r²SCAN predicts that SrSnS2F [P4/nmm] has a Sr 4d partial density of states at the Fermi level per eV per Sr atom of 0.014, a Sn 5s partial density of states at the Fermi level per eV per Sn atom of 0.24, a Sn 5p partial density of states at the Fermi level per eV per Sn atom of 0.14, a S 3p partial density of states at the Fermi level per eV per S atom of 0.22 and a F 2p partial density of states at the Fermi level per eV per F atom of 0.004.
r²SCAN+rVV10 predicts that Ba$_{2}$Hf$_{3}$S$_{8}$ [C2/m] has an elastic constant C$_{44}$ of 25.7 GPa, an elastic constant C$_{55}$ of 28.6 GPa, an elastic constant C$_{66}$ of 3.9 GPa, an elastic constant C$_{15}$ of -0.5 GPa, an elastic constant C$_{25}$ of 4.8 GPa and an elastic constant C$_{35}$ of 0.9 GPa.
r²SCAN gives MgPd$_{6}$In$_{8}$ [R-3] an absorption cross section per unit volume of a small sphere in water from 400 to 700 nm of 17 μm²/μm³ and an absorption cross section per unit volume of a small sphere in water from 700 to 1350 nm of 7.3 μm²/μm³.
r²SCAN predicts that ScNi2Zn [I4/mmm] has an unscreened plasma frequency of 6.14 eV, a Fermi-surface rms average of v$_{F}$ of 5.37 ×10⁵ m/s, a figure of merit ρ$_{0λ}$ of 7.24 ×10⁻¹⁶ Ω m², a minimum plasma frequency of 6.12 eV, a maximum Drude plasma frequency of 6.20 eV and a resistivity–mean free path product along the best axis of 7.22 ×10⁻¹⁶ Ω m².
r²SCAN gives TiNb$_{2}$Si$_{2}$ [P4/mbm] a Ti 3d partial density of states at the Fermi level per eV per Ti atom of 0.47, a Nb 4d partial density of states at the Fermi level per eV per Nb atom of 0.29 and a Si 3p partial density of states at the Fermi level per eV per Si atom of 0.047.
r²SCAN+rVV10 predicts that FeVSe3 [P1] has an atomic volume of 22 Å^3/atom.
r²SCAN gives Mo$_{2}$FeNi [P4/mmm] a real part of the relative permittivity at 633 nm of -3.0 and an imaginary part of the relative permittivity at 633 nm of 30.
r²SCAN predicts that TiV4Mo [F-43m] has an elastic constant C$_{11}$ of 231 GPa, an elastic constant C$_{12}$ of 175 GPa and an elastic constant C$_{44}$ of 20.3 GPa.